Q: What does r2SCAN meta-GGA give for an O atom (bonded to 2 Ga and 2 Zn; to 2 Ga and 1 Zn without the defect; 3.65 Å from the defect) at interstitial H (charge -1; as a hydroxyl; nearest metals Zn at 2.4 Å, Zn at 2.4 Å, Zn at 2.5 Å, In at 2.7 Å and Ga at 2.8 Å) in amorphous InGaZnO4 (remark: such values missed their lab check; a learned potential made the glass; metals trap two of the electrons, and in HSE06 such forms are almost never as stable as charge +1; includes a lasting rearrangement of the glass)?
A: The quadrupole coupling C_Q of ¹⁷O is -2.79 MHz and the field-gradient asymmetry η is 0.85.